DFT results

compound & symmetry & system & functional & remark & electron band mass [m0] \\
\hline
monoclinic Al₂As₃Ga₂Sb & Cm, #8 & - & PW91 & - & 0.05 \\
LiTaO3 & R-3c & - & DFT (PBE) & doubtful & 0.64 \\
monoclinic HfLaNaO₆Zr & Cm, #8 & - & r2SCAN meta-GGA & - & 0.98 \\
rhombohedral Al₄AsBi₃O₁₂ & R3m, #160 & - & DFT (PBE) & - & 0.41 \\
Ga3As2PO12 & C2 & - & r2SCAN meta-GGA & - & 0.49 \\
Cd2ZnHgSSe3 & Pm & - & DFT (PBEsol) & doubtful: the gap is so narrow that the bands may be inverted & 0.04 \\
orthorhombic MoTe₄W & Pmma, #51 & 2D form, 3 layers & vdW-DF & - & 0.45 \\
rhombohedral Al₂GaO₆Y & R3, #146 & - & r2SCAN meta-GGA & - & 0.41 \\
orthorhombic AlGaN₆Sc₄ & Cmmm, #65 & - & revTPSS & - & 0.23 \\
triclinic Hf₂O₈SiSn & P1̄, #2 & - & DFT (PBE) & - & 0.44 \\
orthorhombic In₂SeTe & Pmn2₁, #31 & - & TPSS & - & 0.20 \\
LaYLuScO6 & R3 & - & r2SCAN meta-GGA & - & 0.62 \\
rhombohedral SSe₇W₄ & R3m, #160 & 2D form, 1 layer & DFT-LDA & - & 0.37 \\
triclinic GeInO₇ScSi & P1, #1 & - & r2SCAN meta-GGA & - & 0.44 \\
monoclinic Ge₄Pb₂S₇SeSn₂ & Cm, #8 & - & GLLB-SC & - & 0.36 \\
inverse perovskite lithium barium hydride & - & - & DFT-LDA & - & 0.37 \\
Co2SbAsSe2 & P21 & - & DFT (PBEsol) & doubtful & 2.25 \\
trigonal HfO₈SnTi₂ & P3m1, #156 & - & DFT (PBE) & doubtful & 3.94 \\
monoclinic Ge₂SSe₃Sn₂ & Pm, #6 & 2D form, 1 layer & GLLB-SC & - & 0.23 \\
monoclinic GeHf₃N₈Sn₂ & Pm, #6 & - & DFT (PBE) & - & 0.34 \\
CuAg3I4 & P-43m & - & WC & - & 0.16 \\
cubic rubidium cadmium bromide (RbCdBr₃) & Pm3̄m, #221 & - & DFT-LDA & - & 0.13 \\
orthorhombic AgBiO₂ & Pmc2₁, #26 & - & DFT (PBE) & - & 0.40 \\
rhombohedral Al₅As₂P₃ & R3m, #160 & - & DFT (PBE) & - & 0.34 \\
hafnon (hafnium silicate) & - & - & DFT (PBEsol) & doubtful & 3.17 \\
Pb4SnTe2S3 & C2/m & - & DFT (PBEsol) & doubtful: the gap is so narrow that the bands may be inverted & 0.11 \\
orthorhombic HZO (HfZrO₄) & Pban, #50 & - & mBJ & - & 1.27 \\
CaCdBi4O12 & Pm & - & r2SCAN meta-GGA & - & 0.56 \\
orthorhombic AlN₄Sc₂Y & Cmmm, #65 & - & DFT (PBE) & doubtful: the gap is so narrow that the bands may be inverted & 0.27 \\
monoclinic GaIn₃SSe₃ & Pm, #6 & - & PBE+D3(BJ) & - & 0.09 \\
SSeSn & - & 2D form & DFT-LDA & - & 0.30 \\
Hf₃Se₈Zr & - & 2D form & rev-vdW-DF2 & doubtful & 0.34 \\